Calculated properties

Ag2 Np1 Rb2 S4 (space group C2/m)
functional: r²SCAN+rVV10
energy above the ground-state hull: 0.0 meV/atom
E_coh: 4.05 eV per atom
density: 5.54 g/cm³
ΔH_f (incl. SOC): -1.242 eV per atom